First-principles data

Crystal & Symmetry & Functional & Volume [Å3/atom] \\
\hline
Ta$_2$W$_3$Re$_2$ intermetallic & I4/mmm & r²SCAN & 16.1 \\